CsBH4 (space group F-43m) / DFT-LDA / computed band gap: 5.07 eV